| Formula | Space group | System | Theory | Result |
|---|---|---|---|---|
| tetragonal ordered Hf0.5Ti1.5CrIr | #107 | - | optPBE-vdW | enthalpy of formation -0.52 eV/atom |
| rhombohedral Zn6CuPtBa2 | #166 | Cd-for-Zn substitution, 1-in-18 replacement | PBEsol | density of states N(E) averaged over approximately EF ± 0.4 eV 0.511 states/eV per atom |